Computed values

At the DFT (PBE) level, FeCoB2 (P2_1/m) (ε_biax = +1.6% in the (001) plane) shows a d_max from B to its first coordination shell of 1.840 Å and a perpendicular strain ε⊥ along the (001) normal of -1.748 %.

At the DFT-LDA level, TiB (Pnma) (ε_biax = +1% in the (001) plane) shows a d_max from B to its first coordination shell of 1.800 Å and a perpendicular strain ε⊥ along the (001) normal of -0.411 %.

At the DFT (r2SCAN) level, In2BSb3 (Imm2) (uniaxially strained by +1.2% along [001]) shows a d_max from B to its first coordination shell of 2.460 Å and a strain averaged over the two transverse directions of -0.376 %.

According to rev-vdW-DF2, AlBP2 (C2/m) (under 4 GPa pressure) has a d_max from B to its first coordination shell of 2.166 Å and a relative volume variation of -3.610 %.

At the DFT (PBE) level, ScBN2 (Cm) (ε_biax = -2% in the (001) plane) shows a d_max from B to its first coordination shell of 1.719 Å and a perpendicular strain ε⊥ along the (001) normal of 1.603 %.

According to DFT (PBE), B8N7P (Cm) (uniaxially strained by +0.8% along [100]) has a d_max from B to its first coordination shell of 1.842 Å and a strain averaged over the two transverse directions of -0.083 %.

According to DFT (r2SCAN), FeB2 (Pnma) (-2% biaxial strain in the (010) plane) has a d_max from B to its first coordination shell of 2.171 Å and a perpendicular strain ε⊥ along the (010) normal of 0.874 %.

At the DFT (PBEsol) level, MoCo2B4 (Immm) (ε_biax = -1.5% in the (010) plane) shows a d_max from B to its first coordination shell of 2.044 Å and a perpendicular strain ε⊥ along the (010) normal of 1.111 %.

At the rev-vdW-DF2 level, InB7N8 (Cmm2) shows a d_max from B to its first coordination shell of 1.540 Å.

According to DFT (PBEsol), LiBO2 (P2_1/c) (under 6 GPa pressure) has a d_max from B to its first coordination shell of 1.407 Å and a relative volume variation of -13.80 %.

According to DFT (PBEsol), FeNiB (Ima2) has a d_max from B to its first coordination shell of 2.150 Å.

At the DFT (PBEsol) level, MoCrB8 (C2/m) (uniaxially strained by -0.8% along [010]) shows a d_max from B to its first coordination shell of 2.264 Å and a strain averaged over the two transverse directions of 0.123 %.